Calculated properties

elementary step BCl2* → BCl* + Cl* on B-covered Ru(0001) with 23.6 preadsorbed B atoms per nm², surface cell area 1.02 nm² by RPBE//rev-vdW-DF2 (remark: the surface itself rearranges; the layer has a lower arrangement that the search missed; the barrier may be too high, as the path starts above the reactants' lowest state; the layer rearranges into a lower form than its reference; the search may have missed a lower arrangement of the layer) => activation barrier for the back reaction starting from separately adsorbed products 1.52 eV
surface reaction CCO_ads → C2_ads + O_ads on Mo(110) with 10.7 × 10¹⁴ cm⁻² of preadsorbed O, surface cell area 1.12 nm² by r2SCAN+rVV10//rev-vdW-DF2 (remark: the same calculation in rev-vdW-DF2 missed its lab check on clean surfaces' barriers; the layer rearranges into a higher form than its reference, and a lower one may exist; the layer has a lower arrangement that the search missed; the barrier may be too high, as the path starts above the reactants' lowest state) => activation barrier for the back reaction starting from separately adsorbed products 2.34 eV
dissociation of adsorbed HCOOH into adsorbed HCOO and H on Rh(111) with 1.9 preadsorbed Cp ligands per nm², surface cell area 1.57 nm² by r2SCAN+rVV10//rev-vdW-DF2 (remark: the same calculation in rev-vdW-DF2 missed its lab check on clean surfaces' barriers; the slab's lower magnetic state isn't used) => activation barrier for the back reaction starting from separately adsorbed products 1.17 eV